First-principles data

rock-salt AlN doped with 8.33 at.% Nd (cation basis), fully relaxed, single Al₄₄Nd₄N₄₈ SQS by r2SCAN (remark: not checked against measurements) -> lattice constant a 4.201 Å
anatase-phase TiO₂ in which zirconium replaces 1 of the titanium atoms in 8 formula units, (001) film at -2% biaxial strain, space group P2, the ideal anatase cell's axes a ≤ b by LDA (remark: not checked against measurements; its symmetry isn't settled) -> lattice constant a 3.693 Å, lattice constant b 3.693 Å, lattice constant c 9.941 Å, volume per formula unit 33.89 Å³, largest deviation of a cell angle from 90° 0.7 degrees
Ca₃Hf₂O₇ (Ruddlesden-Popper), (001) film at 0% biaxial strain, space group Cmc21, the ideal Ruddlesden-Popper cell's axes a ≤ b by r²SCAN+rVV10 (remark: not checked against measurements) -> lattice constant a 4.003 Å, lattice constant b 4.003 Å, lattice constant c 19.742 Å, volume per formula unit 158.17 Å³, mean bond angle at the anions that join octahedra 147.3 degrees
ScAu₂ (I4/mmm) by PBEsol -> lattice constant a 3.510 Å, lattice constant c 8.688 Å; vs measured: a = 3.508, c = 8.725 Å (MoSi2 type)
O-doped zinc-blende Ga₀.₇₅Sc₀.₂₅N with 12.5% anion substitution and compensating cation vacancies on 4.17% of cation sites, fully relaxed, single Ga₃₄Sc₁₂N₄₂O₆ SQS by r²SCAN+rVV10 (remark: not checked against measurements) -> lattice constant a 4.579 Å
random zinc-blende Zn0.667Be0.333Se alloy by r2SCAN -> lattice constant a 5.497 Å, mean Be-Se bond length 2.271 Å, mean Se-Zn bond length 2.440 Å
Pca2_1 HfO₂:Zr (25% of cation sites) with the dopants placed in successive adjacent cation planes perpendicular to the polar phase's c axis, Hf₂₄Zr₈O₆₄ supercell, zero stress by PBEsol -> lattice constant a 5.235 Å, lattice constant b 5.026 Å, lattice constant c 5.049 Å
wurtzite AlN with Zn on 4.17% of the cation sites and Ge on 4.17% of the cation sites, stress-free, one quasi-random Al44Zn2Ge2N48 cell by r2SCAN (remark: not checked against measurements) -> lattice constant a 3.113 Å, lattice constant c 5.000 Å
anatase TiO2 with 4 Ga for Ti and 4 Ta for Ti in 8 formula units, lowest arrangement found, stress-free, space group P2/c, the ideal anatase cell's axes a ≤ b by PBEsol (remark: not checked against measurements) -> lattice constant a 3.823 Å, lattice constant b 3.823 Å, lattice constant c 9.988 Å, volume per formula unit 36.50 Å³, largest deviation of a cell angle from 90° 0.2 degrees
anatase TiO2 with 1 Sr for Ti and 1 O vacancy in 8 formula units, lowest arrangement found, stress-free, space group P1, the ideal anatase cell's axes a ≤ b by PBEsol (remark: not checked against measurements; the anatase cell is probably only metastable; the anatase cell is partly reconstructed) -> lattice constant a 3.610 Å, lattice constant b 3.819 Å, lattice constant c 10.462 Å, volume per formula unit 35.73 Å³, largest deviation of a cell angle from 90° 5.9 degrees
Sc-substituted polar orthorhombic ZrO₂ with Sc on 6.25% of cation sites and 1.56% of the O sites vacant to compensate it, fully relaxed, single Zr₃₀Sc₂O₆₃ SQS by PBEsol (remark: not checked against measurements) -> lattice constant a 5.246 Å, lattice constant b 5.050 Å, lattice constant c 5.081 Å
layered hexagonal (held flat) GaN with Gd on 50% of the cation sites, stress-free, one quasi-random Ga24Gd24N48 cell by PBEsol (remark: not checked against measurements) -> lattice constant a 3.690 Å, lattice constant c 4.899 Å